First-principles data

Formula  Symmetry  System  Functional  Remark  Result
gas-phase DEA reaction PdF3 + e⁻ → PdF2⁻ + F  -  -  B2GP-PLYP-D3(BJ)//ωB97X-D3(BJ)  not checked against measurements  thermochemical threshold energy at 0 K -1.72 eV
Hf(N(CH3)2)3Cp(NH) adsorbed on Hf/N-terminated HfN(100)  -  -  rev-vdW-DF2  this method missed its lab check  formation energy (against Hf(s), CH4(g), NH3(g) and H2(g)) 4.56 eV
bare Rh(111)  -  O atom (bonded to S, and to Rh of the surface) of intact adsorbed SO2, coverage 1.01 per nm²  r²SCAN+rVV10  -  bond length O-S 1.53 Å; bond length O-Rh (to the surface) 2.14 Å; height above the adsorbate-free surface's top heavy atom 2.1 Å
InGaZnO4  P2/m  vacancy–vacancy complex (v_In–v_O), ordered cations, In-site coordination 6 O (2.19 Å mean) and O-site coordination 3 In + 1 Zn (2.12 Å mean), magnetic moment 1 μB at charge +2 and 2 μB at charge +1, metastable structure in charge state +1  r²SCAN  one charge is never the lowest (negative U); a lower electronic state was found; one charge would lose its carrier to a band; this method missed its lab check  transition level above valence band (+2/+1) 1.93 eV; transition level below conduction band (+2/+1) -0.14 eV